First-principles data

MgTi4N5 (I4/m)
functional: r2SCAN meta-GGA
plasma energy (minimum over polarisation directions): 4.29 eV
ratio of the second-largest to the largest principal plasma energy: 0.67
solar absorptivity of a planar surface: 41 %
luminous transmittance in daylight (10 nm film): 75 %
−ε′/ε″ (633 nm): 1.19
R at 633 nm: 61 %

lithium magnesium hafnium nitride Li4MgHf15N20 (P4/m)
functional: r2SCAN meta-GGA
plasma energy (minimum over polarisation directions): 4.77 eV
ratio of the second-largest to the largest principal plasma energy: 0.84
solar absorptivity of a planar surface: 41 %
luminous transmittance in daylight (200 nm film): 27 %
−ε′/ε″ (555 nm): 0.00
R at 555 nm: 4 %

Ca2NaNb4O12Sr (Pmmn)
functional: r2SCAN meta-GGA
plasma energy (minimum over polarisation directions): 3.94 eV
ratio of the second-largest to the largest principal plasma energy: 0.98
solar absorptivity of a planar surface: 45 %
luminous transmittance in daylight (10 nm film): 98 %
−ε′/ε″ (633 nm): 0.67
R at 633 nm: 38 %

Bi4Nd4O6Sr2TeY2 (I4/mmm)
functional: r2SCAN meta-GGA
plasma energy (minimum over polarisation directions): 0.01 eV
ratio of the second-largest to the largest principal plasma energy: 1
solar absorptivity of a planar surface: 51 %
luminous transmittance in daylight (10 nm film): 89 %
−ε′/ε″ (633 nm): 0.00
R at 633 nm: 46 %

C2Mg3N10Zr9 (P-3m1), wavelength: 555, thickness: 200
functional: DFT (PBEsol)
plasma energy (minimum over polarisation directions): 4.60 eV
ratio of the second-largest to the largest principal plasma energy: 1
R at 555 nm: 13 %
−ε′/ε″ (555 nm): 0.00
color coordinate L*: 44
a* (CIE 1976 L*a*b*): 4

cubic perovskite O3SrTa
functional: r2SCAN meta-GGA
plasma energy (minimum over polarisation directions): 5.01 eV
ratio of the second-largest to the largest principal plasma energy: 1
solar absorptivity of a planar surface: 35 %
luminous transmittance in daylight (10 nm film): 85 %
−ε′/ε″ (633 nm): 3.36
R at 633 nm: 75 %

GeMg4Ni4Sb3 (P-43m)
functional: r2SCAN+rVV10
plasma energy (minimum over polarisation directions): 4.93 eV
ratio of the second-largest to the largest principal plasma energy: 1
solar absorptivity of a planar surface: 40 %
luminous transmittance in daylight (10 nm film): 65 %
−ε′/ε″ (633 nm): 0.54
R at 633 nm: 50 %

F2NSc2 (P-3m1)
functional: r2SCAN meta-GGA
plasma energy (minimum over polarisation directions): 0.37 eV
ratio of the second-largest to the largest principal plasma energy: 1
solar absorptivity of a planar surface: 48 %
luminous transmittance in daylight (200 nm film): 17 %
−ε′/ε″ (555 nm): 0.00
R at 555 nm: 18 %

Mg4Ti2O3N3 (P-3m1), wavelength: 555, thickness: 200
functional: DFT (PBEsol)
plasma energy (minimum over polarisation directions): 0.03 eV
ratio of the second-largest to the largest principal plasma energy: 1
R at 555 nm: 13 %
−ε′/ε″ (555 nm): 0.00
color coordinate L*: 47
a* (CIE 1976 L*a*b*): 19

magnesium hafnium nitride MgHf2N3 (Cmmm)
functional: r2SCAN meta-GGA
plasma energy (minimum over polarisation directions): 5.15 eV
ratio of the second-largest to the largest principal plasma energy: 0.91
solar absorptivity of a planar surface: 44 %
luminous transmittance in daylight (200 nm film): 7 %
−ε′/ε″ (555 nm): 0.00
R at 555 nm: 26 %

potassium copper selenide K2Cu3Se3 (C2/m)
functional: r2SCAN+rVV10
plasma energy (minimum over polarisation directions): 0.33 eV
ratio of the second-largest to the largest principal plasma energy: 0.33
solar absorptivity of a planar surface: 76 %
luminous transmittance in daylight (10 nm film): 81 %
−ε′/ε″ (633 nm): 0.00
R at 633 nm: 16 %

intermetallic NaMgPb (P4/nmm)
functional: r2SCAN meta-GGA
plasma energy (minimum over polarisation directions): 1.60 eV
ratio of the second-largest to the largest principal plasma energy: 1
solar absorptivity of a planar surface: 46 %
luminous transmittance in daylight (10 nm film): 36 %
−ε′/ε″ (300 nm): 1.05
R at 300 nm: 65 %

barium bismuth oxide Ba6Bi7O21 (R-3)
functional: r2SCAN meta-GGA
plasma energy (minimum over polarisation directions): 2.69 eV
ratio of the second-largest to the largest principal plasma energy: 1
solar absorptivity of a planar surface: 55 %
luminous transmittance in daylight (10 nm film): 88 %
−ε′/ε″ (633 nm): 0.00
R at 633 nm: 2 %

calcium iron germanide Ca8FeGe (P4/nmm), wavelength: 555, thickness: 10
functional: r2SCAN meta-GGA
plasma energy (minimum over polarisation directions): 0.17 eV
ratio of the second-largest to the largest principal plasma energy: 1
width of the transparency window above the lowest plasmon: 0.00 eV
R at 555 nm: 54 %
−ε′/ε″ (555 nm): 0.66
color coordinate L*: 79

lithium calcium scandium oxide Li2Ca3Sc4O8 (P-3m1)
functional: r2SCAN meta-GGA
plasma energy (minimum over polarisation directions): 0.20 eV
ratio of the second-largest to the largest principal plasma energy: 1
solar absorptivity of a planar surface: 38 %
luminous transmittance in daylight (200 nm film): 0.00 %
−ε′/ε″ (555 nm): 1.84
R at 555 nm: 76 %